Relaxed structures from a DFT study of Al(CH3CH(CH2)CH3)2Cl adsorbed on Al-terminated NiAl(100)

They can include metastable forms and reference structures, such as a clean host or a free molecule. Learned potentials proposed many of the starting structures, and made any amorphous part.

A slab (Al73C8ClH18Ni54), relaxed in rev-vdW-DF2 with the first 72 atoms held:
154
Lattice="12.2214 0 0 0 12.2214 0 0 0 27.5" pbc="T T F"
Al 2.037 0 6
Al 6.111 0 6
Al 10.184 0 6
Al 0 2.037 6
Al 4.074 2.037 6
Al 8.148 2.037 6
Al 2.037 4.074 6
Al 6.111 4.074 6
Al 10.184 4.074 6
Al 0 6.111 6
Al 4.074 6.111 6
Al 8.148 6.111 6
Al 2.037 8.148 6
Al 6.111 8.148 6
Al 10.184 8.148 6
Al 0 10.184 6
Al 4.074 10.184 6
Al 8.148 10.184 6
Ni 0 0 7.44
Ni 4.074 0 7.44
Ni 8.148 0 7.44
Ni 2.037 2.037 7.44
Ni 6.111 2.037 7.44
Ni 10.184 2.037 7.44
Ni 0 4.074 7.44
Ni 4.074 4.074 7.44
Ni 8.148 4.074 7.44
Ni 2.037 6.111 7.44
Ni 6.111 6.111 7.44
Ni 10.184 6.111 7.44
Ni 0 8.148 7.44
Ni 4.074 8.148 7.44
Ni 8.148 8.148 7.44
Ni 2.037 10.184 7.44
Ni 6.111 10.184 7.44
Ni 10.184 10.184 7.44
Al 2.037 0 8.881
Al 6.111 0 8.881
Al 10.184 0 8.881
Al 0 2.037 8.881
Al 4.074 2.037 8.881
Al 8.148 2.037 8.881
Al 2.037 4.074 8.881
Al 6.111 4.074 8.881
Al 10.184 4.074 8.881
Al 0 6.111 8.881
Al 4.074 6.111 8.881
Al 8.148 6.111 8.881
Al 2.037 8.148 8.881
Al 6.111 8.148 8.881
Al 10.184 8.148 8.881
Al 0 10.184 8.881
Al 4.074 10.184 8.881
Al 8.148 10.184 8.881
Ni 0 0 10.321
Ni 4.074 0 10.321
Ni 8.148 0 10.321
Ni 2.037 2.037 10.321
Ni 6.111 2.037 10.321
Ni 10.184 2.037 10.321
Ni 0 4.074 10.321
Ni 4.074 4.074 10.321
Ni 8.148 4.074 10.321
Ni 2.037 6.111 10.321
Ni 6.111 6.111 10.321
Ni 10.184 6.111 10.321
Ni 0 8.148 10.321
Ni 4.074 8.148 10.321
Ni 8.148 8.148 10.321
Ni 2.037 10.184 10.321
Ni 6.111 10.184 10.321
Ni 10.184 10.184 10.321
Al 2.038 0.005 11.779
Al 10.175 0.009 11.775
Al 0.001 2.035 11.781
Al 4.071 2.027 11.776
Al 8.154 2.026 11.771
Al 2.044 4.067 11.771
Al 6.106 4.078 11.761
Al 10.189 4.074 11.785
Al 4.082 6.103 11.757
Al 8.154 6.115 11.771
Al 12.218 6.122 11.773
Al 2.036 8.149 11.769
Al 6.117 8.143 11.772
Al 10.178 8.15 11.777
Al 4.063 10.191 11.782
Al 8.145 10.186 11.793
Al 12.214 10.189 11.802
Al 6.111 12.215 11.789
Ni 6.108 2.047 13.192
Ni 0.012 4.098 13.214
Ni 4.09 4.088 13.247
Ni 8.136 4.075 13.184
Ni 2.074 6.108 13.217
Ni 4.079 8.117 13.204
Ni 6.083 10.173 13.234
Ni 8.175 0.013 13.327
Ni 2.07 2.041 13.273
Ni 10.171 2.015 13.306
Ni 6.098 6.098 13.257
Ni 10.188 6.116 13.323
Ni 8.138 8.115 13.272
Ni 0.003 8.163 13.256
Ni 2.014 10.183 13.252
Ni 10.188 10.235 13.279
Ni 4.067 12.215 13.342
Ni 12.179 12.211 13.283
Al 6.126 0.002 14.636
Al 0.023 2.08 14.583
Al 4.11 2.062 14.632
Al 8.104 2.089 14.614
Al 2.045 4.086 14.629
Al 6.123 4.059 14.64
Al 10.184 4.061 14.639
Al 0.048 6.113 14.598
Al 4.074 6.114 14.639
Al 8.128 6.069 14.617
Al 2.054 8.14 14.627
Al 6.096 8.144 14.637
Al 10.185 8.192 14.586
Al 4.057 10.131 14.63
Al 8.113 10.157 14.621
Al 1.993 12.215 14.6
Al 10.192 0.005 14.7
Al 0.02 10.15 14.774
H 10.297 7.804 16.676
H 2.006 12.13 16.726
Cl 10.262 0.182 16.995
Al 11.741 10.485 17.333
H 2.125 2.169 17.724
H 0.338 7.585 17.691
H 4.106 0.6 17.843
H 0.458 1.543 17.841
H 11.67 6.041 17.775
C 10.387 7.816 17.813
H 9.141 6.018 17.936
C 2.002 12.214 17.868
H 8.232 7.555 18.019
H 3.852 11.061 17.978
C 11.684 7.083 18.138
H 9.42 9.726 18.098
C 1.492 1.395 18.187
C 10.421 9.28 18.243
C 9.165 7.053 18.32
C 3.461 12.044 18.286
C 1.081 11.119 18.407
H 1.662 10.187 18.555
H 11.836 7.056 19.23
H 1.506 1.555 19.278
H 10.613 9.321 19.334
H 9.181 7.005 19.421
H 0.724 11.409 19.414
H 3.547 12.112 19.383

A slab (Al73C8ClH18Ni54), relaxed in rev-vdW-DF2 with the first 72 atoms held:
154
Lattice="12.2214 0 0 0 12.2214 0 0 0 27.5" pbc="T T F"
Al 2.037 0 6
Al 6.111 0 6
Al 10.184 0 6
Al 0 2.037 6
Al 4.074 2.037 6
Al 8.148 2.037 6
Al 2.037 4.074 6
Al 6.111 4.074 6
Al 10.184 4.074 6
Al 0 6.111 6
Al 4.074 6.111 6
Al 8.148 6.111 6
Al 2.037 8.148 6
Al 6.111 8.148 6
Al 10.184 8.148 6
Al 0 10.184 6
Al 4.074 10.184 6
Al 8.148 10.184 6
Ni 0 0 7.44
Ni 4.074 0 7.44
Ni 8.148 0 7.44
Ni 2.037 2.037 7.44
Ni 6.111 2.037 7.44
Ni 10.184 2.037 7.44
Ni 0 4.074 7.44
Ni 4.074 4.074 7.44
Ni 8.148 4.074 7.44
Ni 2.037 6.111 7.44
Ni 6.111 6.111 7.44
Ni 10.184 6.111 7.44
Ni 0 8.148 7.44
Ni 4.074 8.148 7.44
Ni 8.148 8.148 7.44
Ni 2.037 10.184 7.44
Ni 6.111 10.184 7.44
Ni 10.184 10.184 7.44
Al 2.037 0 8.881
Al 6.111 0 8.881
Al 10.184 0 8.881
Al 0 2.037 8.881
Al 4.074 2.037 8.881
Al 8.148 2.037 8.881
Al 2.037 4.074 8.881
Al 6.111 4.074 8.881
Al 10.184 4.074 8.881
Al 0 6.111 8.881
Al 4.074 6.111 8.881
Al 8.148 6.111 8.881
Al 2.037 8.148 8.881
Al 6.111 8.148 8.881
Al 10.184 8.148 8.881
Al 0 10.184 8.881
Al 4.074 10.184 8.881
Al 8.148 10.184 8.881
Ni 0 0 10.321
Ni 4.074 0 10.321
Ni 8.148 0 10.321
Ni 2.037 2.037 10.321
Ni 6.111 2.037 10.321
Ni 10.184 2.037 10.321
Ni 0 4.074 10.321
Ni 4.074 4.074 10.321
Ni 8.148 4.074 10.321
Ni 2.037 6.111 10.321
Ni 6.111 6.111 10.321
Ni 10.184 6.111 10.321
Ni 0 8.148 10.321
Ni 4.074 8.148 10.321
Ni 8.148 8.148 10.321
Ni 2.037 10.184 10.321
Ni 6.111 10.184 10.321
Ni 10.184 10.184 10.321
Al 2.034 0.006 11.778
Al 10.175 0.009 11.775
Al 4.07 2.031 11.772
Al 8.159 2.03 11.771
Al 12.22 2.038 11.793
Al 2.041 4.067 11.772
Al 6.107 4.077 11.761
Al 10.192 4.073 11.79
Al 4.081 6.102 11.757
Al 8.157 6.114 11.776
Al 12.214 6.12 11.782
Al 2.036 8.148 11.769
Al 6.117 8.14 11.771
Al 10.18 8.146 11.779
Al 4.062 10.188 11.773
Al 8.15 10.184 11.781
Al 12.217 10.192 11.802
Al 6.111 12.217 11.785
Ni 6.109 2.048 13.187
Ni 0.013 4.1 13.236
Ni 8.138 4.077 13.192
Ni 2.067 6.104 13.204
Ni 6.096 6.094 13.246
Ni 4.076 8.111 13.218
Ni 0.001 8.168 13.249
Ni 6.088 10.172 13.213
Ni 8.17 0.013 13.307
Ni 2.07 2.046 13.271
Ni 10.173 2.008 13.329
Ni 4.087 4.086 13.258
Ni 10.191 6.117 13.341
Ni 8.144 8.115 13.273
Ni 2.022 10.181 13.257
Ni 10.194 10.226 13.283
Ni 4.069 12.218 13.322
Ni 12.171 12.216 13.28
Al 1.993 -0.001 14.588
Al 6.124 0 14.64
Al 0.029 2.069 14.621
Al 4.114 2.055 14.62
Al 8.096 2.081 14.615
Al 2.041 4.088 14.638
Al 6.126 4.062 14.64
Al 10.183 4.058 14.637
Al 0.052 6.127 14.631
Al 4.07 6.11 14.639
Al 8.122 6.075 14.631
Al 2.043 8.129 14.626
Al 6.099 8.139 14.629
Al 10.191 8.191 14.6
Al 4.073 10.137 14.595
Al 8.105 10.162 14.583
Al 10.18 12.213 14.702
Al 0.034 10.161 14.773
H 10.255 8.169 16.724
H 2.412 12.033 16.689
Cl 10.017 12.15 16.998
Al 11.918 10.648 17.333
H 7.988 8.08 17.713
H 2.546 9.75 17.673
H 9.534 6.082 17.849
H 8.634 9.741 17.824
H 4.119 10.582 17.781
C 2.392 11.929 17.823
C 10.166 8.179 17.866
H 4.233 0.885 17.972
H 11.297 6.316 17.99
H 0.51 0.734 18.096
H 2.73 1.848 18.063
C 3.075 10.601 18.135
C 8.768 8.706 18.177
C 0.925 11.941 18.247
C 10.317 6.72 18.292
C 3.197 0.893 18.351
C 11.269 9.091 18.404
H 12.196 8.501 18.553
H 3.087 10.433 19.226
H 8.603 8.701 19.267
H 0.872 11.755 19.338
H 10.244 6.641 19.389
H 10.982 9.45 19.411
H 3.239 0.859 19.452

A slab (Al73C8ClH18Ni54), relaxed in rev-vdW-DF2 with the first 72 atoms held:
154
Lattice="12.2214 0 0 0 12.2214 0 0 0 27.5" pbc="T T F"
Al 2.037 0 6
Al 6.111 0 6
Al 10.184 0 6
Al 0 2.037 6
Al 4.074 2.037 6
Al 8.148 2.037 6
Al 2.037 4.074 6
Al 6.111 4.074 6
Al 10.184 4.074 6
Al 0 6.111 6
Al 4.074 6.111 6
Al 8.148 6.111 6
Al 2.037 8.148 6
Al 6.111 8.148 6
Al 10.184 8.148 6
Al 0 10.184 6
Al 4.074 10.184 6
Al 8.148 10.184 6
Ni 0 0 7.44
Ni 4.074 0 7.44
Ni 8.148 0 7.44
Ni 2.037 2.037 7.44
Ni 6.111 2.037 7.44
Ni 10.184 2.037 7.44
Ni 0 4.074 7.44
Ni 4.074 4.074 7.44
Ni 8.148 4.074 7.44
Ni 2.037 6.111 7.44
Ni 6.111 6.111 7.44
Ni 10.184 6.111 7.44
Ni 0 8.148 7.44
Ni 4.074 8.148 7.44
Ni 8.148 8.148 7.44
Ni 2.037 10.184 7.44
Ni 6.111 10.184 7.44
Ni 10.184 10.184 7.44
Al 2.037 0 8.881
Al 6.111 0 8.881
Al 10.184 0 8.881
Al 0 2.037 8.881
Al 4.074 2.037 8.881
Al 8.148 2.037 8.881
Al 2.037 4.074 8.881
Al 6.111 4.074 8.881
Al 10.184 4.074 8.881
Al 0 6.111 8.881
Al 4.074 6.111 8.881
Al 8.148 6.111 8.881
Al 2.037 8.148 8.881
Al 6.111 8.148 8.881
Al 10.184 8.148 8.881
Al 0 10.184 8.881
Al 4.074 10.184 8.881
Al 8.148 10.184 8.881
Ni 0 0 10.321
Ni 4.074 0 10.321
Ni 8.148 0 10.321
Ni 2.037 2.037 10.321
Ni 6.111 2.037 10.321
Ni 10.184 2.037 10.321
Ni 0 4.074 10.321
Ni 4.074 4.074 10.321
Ni 8.148 4.074 10.321
Ni 2.037 6.111 10.321
Ni 6.111 6.111 10.321
Ni 10.184 6.111 10.321
Ni 0 8.148 10.321
Ni 4.074 8.148 10.321
Ni 8.148 8.148 10.321
Ni 2.037 10.184 10.321
Ni 6.111 10.184 10.321
Ni 10.184 10.184 10.321
Al 6.102 0.011 11.777
Al 10.174 0.005 11.766
Al 0.006 2.047 11.798
Al 4.094 2.05 11.784
Al 8.149 2.037 11.794
Al 2.051 4.083 11.786
Al 6.099 4.068 11.801
Al 10.202 4.065 11.782
Al 0 6.102 11.775
Al 4.066 6.098 11.784
Al 8.129 6.107 11.761
Al 2.034 8.121 11.777
Al 6.113 8.142 11.759
Al 10.178 8.159 11.759
Al 4.072 10.203 11.767
Al 8.153 10.178 11.761
Al 12.217 10.188 11.77
Al 2.04 12.217 11.769
Ni 12.194 0.013 13.199
Ni 2.081 2.056 13.224
Ni 8.187 4.069 13.24
Ni 6.116 6.14 13.243
Ni 10.133 6.138 13.165
Ni 4.086 8.194 13.217
Ni 12.202 8.167 13.226
Ni 2.045 10.131 13.223
Ni 6.126 10.163 13.188
Ni 8.14 12.195 13.21
Ni 4.054 0.029 13.301
Ni 6.101 2.023 13.34
Ni 10.219 2.054 13.331
Ni 0.056 4.055 13.302
Ni 2.002 6.061 13.312
Ni 8.146 8.147 13.256
Ni 10.166 10.169 13.261
Ni 4.036 4.063 13.415
Al 8.158 2.019 14.641
Al 6.156 4.103 14.612
Al 10.215 4.123 14.632
Al 8.15 6.108 14.636
Al 12.13 6.144 14.581
Al 4.085 6.175 14.565
Al 2.026 8.127 14.633
Al 10.176 8.137 14.634
Al 6.108 8.17 14.634
Al 0.002 10.199 14.619
Al 4.083 10.198 14.624
Al 8.131 10.181 14.637
Al 1.974 12.176 14.571
Al 6.137 12.161 14.612
Al 10.167 12.201 14.598
Al 0.038 1.978 14.719
Al 4.071 2.011 14.68
Al 2.003 4.066 14.77
H 1.714 5.375 16.466
Cl 3.688 1.713 16.968
Al 1.338 2.305 16.951
C 1.701 4.42 17.038
H 4.528 4.528 17.178
H 11.201 0.293 17.269
H 3.891 6.194 17.329
H 0.637 4.43 17.372
H 10.718 2.826 17.651
C 3.995 5.22 17.846
C 2.631 4.675 18.257
C 11.125 0.165 18.365
H 11.745 11.516 18.634
H 10.075 12.146 18.598
C 10.687 2.619 18.737
H 4.632 5.392 18.728
H 1.74 6.605 18.742
C 0.848 1.74 18.803
H 2.813 3.728 18.794
H 1.462 0.848 19.031
H 9.635 2.422 18.999
C 11.587 1.431 19.087
C 1.937 5.636 19.23
H 11.001 3.534 19.264
H 1.195 2.523 19.502
H 0.974 5.231 19.575
H 2.566 5.821 20.115
H 11.48 1.244 20.174

A slab (Al73C8ClH18Ni54), relaxed in rev-vdW-DF2 with the first 72 atoms held:
154
Lattice="12.2214 0 0 0 12.2214 0 0 0 27.5" pbc="T T F"
Al 2.037 0 6
Al 6.111 0 6
Al 10.184 0 6
Al 0 2.037 6
Al 4.074 2.037 6
Al 8.148 2.037 6
Al 2.037 4.074 6
Al 6.111 4.074 6
Al 10.184 4.074 6
Al 0 6.111 6
Al 4.074 6.111 6
Al 8.148 6.111 6
Al 2.037 8.148 6
Al 6.111 8.148 6
Al 10.184 8.148 6
Al 0 10.184 6
Al 4.074 10.184 6
Al 8.148 10.184 6
Ni 0 0 7.44
Ni 4.074 0 7.44
Ni 8.148 0 7.44
Ni 2.037 2.037 7.44
Ni 6.111 2.037 7.44
Ni 10.184 2.037 7.44
Ni 0 4.074 7.44
Ni 4.074 4.074 7.44
Ni 8.148 4.074 7.44
Ni 2.037 6.111 7.44
Ni 6.111 6.111 7.44
Ni 10.184 6.111 7.44
Ni 0 8.148 7.44
Ni 4.074 8.148 7.44
Ni 8.148 8.148 7.44
Ni 2.037 10.184 7.44
Ni 6.111 10.184 7.44
Ni 10.184 10.184 7.44
Al 2.037 0 8.881
Al 6.111 0 8.881
Al 10.184 0 8.881
Al 0 2.037 8.881
Al 4.074 2.037 8.881
Al 8.148 2.037 8.881
Al 2.037 4.074 8.881
Al 6.111 4.074 8.881
Al 10.184 4.074 8.881
Al 0 6.111 8.881
Al 4.074 6.111 8.881
Al 8.148 6.111 8.881
Al 2.037 8.148 8.881
Al 6.111 8.148 8.881
Al 10.184 8.148 8.881
Al 0 10.184 8.881
Al 4.074 10.184 8.881
Al 8.148 10.184 8.881
Ni 0 0 10.321
Ni 4.074 0 10.321
Ni 8.148 0 10.321
Ni 2.037 2.037 10.321
Ni 6.111 2.037 10.321
Ni 10.184 2.037 10.321
Ni 0 4.074 10.321
Ni 4.074 4.074 10.321
Ni 8.148 4.074 10.321
Ni 2.037 6.111 10.321
Ni 6.111 6.111 10.321
Ni 10.184 6.111 10.321
Ni 0 8.148 10.321
Ni 4.074 8.148 10.321
Ni 8.148 8.148 10.321
Ni 2.037 10.184 10.321
Ni 6.111 10.184 10.321
Ni 10.184 10.184 10.321
Al 6.111 0.004 11.785
Al 4.062 2.034 11.773
Al 8.15 2.038 11.781
Al 12.217 2.03 11.802
Al 2.036 4.073 11.769
Al 6.117 4.081 11.771
Al 10.179 4.075 11.779
Al 4.081 6.119 11.757
Al 8.157 6.107 11.776
Al 12.214 6.101 11.782
Al 6.107 8.144 11.761
Al 10.192 8.148 11.789
Al 2.041 8.154 11.772
Al 4.07 10.191 11.771
Al 8.159 10.191 11.771
Al 12.22 10.183 11.793
Al 2.034 12.216 11.778
Al 10.175 12.212 11.775
Ni 6.088 2.05 13.212
Ni 0.001 4.052 13.25
Ni 4.076 4.111 13.218
Ni 2.067 6.117 13.205
Ni 6.096 6.127 13.246
Ni 0.013 8.121 13.237
Ni 8.138 8.144 13.191
Ni 6.109 10.173 13.188
Ni 4.068 0.003 13.322
Ni 12.171 0.005 13.279
Ni 2.022 2.04 13.258
Ni 10.194 1.995 13.283
Ni 8.144 4.106 13.274
Ni 10.19 6.104 13.341
Ni 4.087 8.136 13.257
Ni 2.07 10.175 13.269
Ni 10.173 10.213 13.329
Ni 8.169 12.207 13.307
Al 1.993 0 14.588
Al 6.123 0.001 14.639
Al 4.074 2.084 14.596
Al 8.105 2.059 14.583
Al 10.191 4.03 14.6
Al 2.043 4.092 14.626
Al 6.099 4.082 14.629
Al 0.052 6.094 14.631
Al 4.071 6.111 14.639
Al 8.122 6.147 14.631
Al 2.042 8.133 14.638
Al 6.126 8.159 14.64
Al 10.182 8.164 14.637
Al 8.097 10.139 14.614
Al 0.03 10.153 14.621
Al 4.113 10.166 14.619
Al 10.18 0.009 14.702
Al 0.034 2.059 14.774
H 2.411 0.18 16.69
H 10.251 4.045 16.723
Cl 10.018 0.066 16.998
Al 11.917 1.568 17.334
H 2.547 2.462 17.675
H 7.983 4.126 17.71
C 2.391 0.284 17.824
H 4.12 1.629 17.784
H 8.633 2.468 17.82
H 9.522 6.129 17.848
C 10.161 4.034 17.865
H 11.286 5.9 17.991
H 4.23 11.326 17.974
C 3.075 1.611 18.138
H 2.727 10.364 18.063
H 0.507 11.481 18.095
C 0.923 0.273 18.247
C 8.764 3.502 18.173
C 10.307 5.493 18.292
C 11.266 3.125 18.404
C 3.194 11.319 18.353
H 12.191 3.718 18.551
H 3.087 1.778 19.228
H 0.871 0.457 19.339
H 8.598 3.507 19.263
H 10.98 2.768 19.411
H 10.231 5.572 19.388
H 3.235 11.352 19.454
